Calculated properties

Within PBE+D3(BJ), a nanosheet of 1T-PtSe$_{2}$ (1-layer) is found to have an EA of 4.30 eV.
Within SevenNet-0 (machine-learned potential), ordered CdSe$_{0.75}$S$_{0.25}$ [P$\bar{4}$3m] is found to have a volume of 29.0 Å^3/atom.
F at the O position (F$_{O}$) in wurtzite ZnO [P6$_{3}$mc] (1 out of 18) was studied in DFT-LDA, where its a equals 3.201 Å, its lattice parameter c equals 5.189 Å, its average of the 4 shortest interatomic distances from the doping site equals 2.132 Å and its ΔV$_{atom}$/V$_{atom}$ equals 1.609 %.
Within GGA-PBE, a nanosheet of WMo$_{2}$S$_{6}$ [Cm] (2L) (remark: doubtful) is found to have an IP of 5.20 eV.